First-principles data

According to DFT-r2SCAN, CaY7Ag2GeSi6As3 (space group Cm) has a formation energy of -0.97 eV atom⁻¹.
According to DFT-r2SCAN, Ti9Ta11Ge8C16 (space group R-3m) has a formation energy of -0.72 eV atom⁻¹.
According to HSEsol, scheelite-type zirconium silicate has a formation energy of -3.33 eV atom⁻¹. Experimentally, ZrSiO4 (zircon, I41/amd) has a formation enthalpy of -2034.2 kJ/mol (298.15 K).
At the DFT-r2SCAN level, CsSc2Zr14Ga4Si10Sb2 (space group Cmmm) shows a formation energy of -0.90 eV atom⁻¹.